First-principles data

1. NiCu2Au [P2/m, No. 10]: LDA energy of mixing from NiCu3 and NiAu3 in the R-3m structure 22.63 meV/atom
2. Ni2CuAu5 [P2/m, No. 10]: PBEsol (remark: doubtful: it includes the strain energy of another functional's geometry) energy of mixing from NiCu3 and NiAu3 in the R-3m structure 12.67 meV/atom